Crystal; Space group; System; Method; Remark; Result
Fe4Al3Si; P4/mmm; -; PET-OMat-S (machine-learned potential); -; "shear modulus (Hill average) 98.49 GPa; Young's modulus (Hill average) 249.7 GPa; elastic constant C11 264.2 GPa; elastic constant C12 143.8 GPa; elastic constant C13 133.4 GPa; elastic constant C33 261.9 GPa"
TaMoAu2; Pmmm; -; r2SCAN; -; "density of states within about 0.2 eV of the Fermi level 0.844 states/eV per atom; mean Fermi velocity 4.487 10⁵ m/s; Drude plasma energy (mean over directions) 6.036 eV; resistivity times mean free path, ρλ (mean over directions) 7.771 10⁻¹⁶ Ω m²"
Cd3S2Se; Immm; at 1 GPa; LDA; -; volume 19.8 Å³/atom
CsRb2LiF4; Imm2; -; r2SCAN+D3(BJ); without LO-TO splitting; highest zone-center phonon frequency 394 cm-1